{"compound": "ordered CaAl0.5Ga0.5N", "space_group": "P4mm, no. 99", "method": "HSE06", "calculated band-gap energy [eV]": 0.00}
{"compound": "SnMo2S8", "space_group": "C2/m, no. 12", "method": "rev-vdW-DF2", "formation energy per atom [eV atom⁻¹]": -0.34}
{"compound": "In3PAs2", "space_group": "Imm2", "method": "r2SCAN", "volume [Å^3/atom]": 27.5}
{"compound": "Zr2FeSi2", "space_group": "C2/m, no. 12", "method": "PBEsol", "mean density of states in a window of roughly ±0.2 eV centred on E_F [states/eV per atom]": 0.555, "modulus of rigidity (Hill average) [GPa]": 105.7, "E_VRH [GPa]": 262.4, "Voigt-Reuss-Hill Poisson ratio ν_VRH": 0.242, "longitudinal acoustic velocity (polycrystalline average) [km/s]": 7.056, "transverse elastic wave velocity in the polycrystal [km/s]": 4.118}
{"compound": "Ti2WS2Se4", "space_group": "P3m1, no. 156", "method": "GFN1-xTB (tight binding)", "remark": "doubtful: it relaxed to a cell whose proportions differ from the given one's by over 8%", "volume [Å^3/atom]": 18.3}
{"compound": "Mn5S6", "space_group": "P-31c, no. 163", "method": "HSE06", "remark": "not the ground state", "net spin moment [μ_B/atom]": 1.70}
{"compound": "CuInSbTe4", "space_group": "Imma, no. 74", "method": "PBEsol", "bulk modulus [GPa]": 53}
{"compound": "CrRh4", "space_group": "I4/m, no. 87", "method": "PBEsol+DMFT", "maximum PM-phase persistent d-shell moment [μB]": 1.900, "max. d-shell μ_inst [μB]": 2.789, "quasiparticle mass renormalisation": 2.166}
{"compound": "Li2ZnTi3O8", "space_group": "P2_13, no. 198", "system": "(001) in-plane biaxial strain of +1.6%, no out-of-plane cell relaxation", "method": "PBEsol", "static k value": 36.7, "measured": "unstrained Li2ZnTi3O8 (P4332): static permittivity = 26.68 (ceramic, microwave frequency, molten-salt powder, sintered at 975 C)"}
{"compound": "SrRuCoO6", "space_group": "P312, no. 149", "method": "PBEsol", "lattice parameter along the a axis [Å]": 5.033, "unit-cell parameter c [Å]": 5.217, "density ρ [g/cc]": 4.986, "mean distance to the closest neighbouring atom [Å]": 1.928}
{"compound": "ordered Cd0.25Mg0.75S0.75Se0.25", "space_group": "Pmm2, no. 25", "method": "HSE06", "calculated band-gap energy [eV]": 3.45}
{"compound": "SrCaIr3Rh", "space_group": "R-3m, no. 166", "system": "25% unlike-species pairs, R-3m ordering", "method": "mBEEF", "calculated band-gap energy [eV]": 0.00}
{"compound": "Fe2PtAl3", "space_group": "P4/mmm, no. 123", "method": "PBEsol", "calculated band-gap energy [eV]": 0.00}
{"compound": "V2Re7", "space_group": "P-3m1, no. 164", "method": "TM", "mean density of states in a window of roughly ±0.2 eV centred on E_F [states/eV per atom]": 0.800}
{"compound": "FeSnSi2", "space_group": "Cmcm, no. 63", "method": "r2SCAN", "volume [Å^3/atom]": 14.8}
{"compound": "HfSe3", "space_group": "Cmcm", "system": "+1% biaxial strain in the (010) plane", "method": "HSE03", "calculated band-gap energy [eV]": 0.81, "measured": "unstrained HfSe3 (ZrSe3 type, P21/m): optical gap = 1.02 eV (diffuse reflectance spectroscopy)"}